{"compound": "La2MgN2(100) slab", "space_group": "I4/mmm, no. 139", "system": "film thickness 9.3 Å", "method": "r²SCAN+SOC", "computed band gap [eV]": 0.00}
{"compound": "As3Cd2KZn2(11-20) slab", "space_group": "R-3m, no. 166", "system": "film thickness 6.3 Å", "method": "SG4", "computed band gap [eV]": 0.59}
{"compound": "CsH4KPd(100) slab", "space_group": "I-4m2, no. 119", "system": "film thickness 9.1 Å", "method": "HISS+SOC", "computed band gap [eV]": 4.15}
{"compound": "SrAgP", "space_group": "P63/mmc", "system": "(11-20) surface, 8.7 Å film", "method": "PBEsol", "computed band gap [eV]": 0.40}
{"compound": "lithium tellurate", "space_group": "P4122, no. 91", "method": "evGW0@PBEsol", "computed band gap [eV]": 5.29}
{"compound": "MoWB", "space_group": "P4/mbm", "method": "HSE12s+SOC", "computed band gap [eV]": 0.00}
{"compound": "In3K2", "space_group": "I4/mmm, no. 139", "method": "r²SCANh+SOC", "computed band gap [eV]": 0.72}
{"compound": "Hf2SnS6", "space_group": "P-31m", "method": "r²SCAN+rVV10", "computed band gap [eV]": 0.97}
{"compound": "AuNi2Zn(100) slab", "space_group": "Pmmn, no. 59", "system": "film thickness 6.4 Å", "method": "PBEsol", "computed band gap [eV]": 0.00}
{"compound": "Au5BiS4(100) slab", "space_group": "P-1, no. 2", "system": "film thickness 8.1 Å", "method": "HSE06", "computed band gap [eV]": 1.53}
{"compound": "Mo6Ta2W", "system": "(100) thin film, ~12 Å thick, indexed on the ordered crystal's axes, outermost Mo replaced by Co", "method": "HSE06", "computed band gap [eV]": 0.00}
{"compound": "NiYZn3(010) slab", "space_group": "P21/m, no. 11", "system": "film thickness 8.0 Å", "method": "HISS", "computed band gap [eV]": 0.00}